Calculations on CaNi2Ge in Pmmn with r²SCAN yield an interband ε2 (0.5 eV) of 11, an interband ε2 (0.75 eV) of 19, an interband ε2 (1 eV) of 27, an interband ε2 (1.25 eV) of 25, an interband ε2 (1.5 eV) of 18 and an interband ε2 (2 eV) of 15.